| Formula | Space group | Theory | Remark | Hole effective mass (harmonic mean over directions) [m_0] |
|---|---|---|---|---|
| Mg3ZnAg2F10 | Cm | PBEsol | doubtful | 4.179 |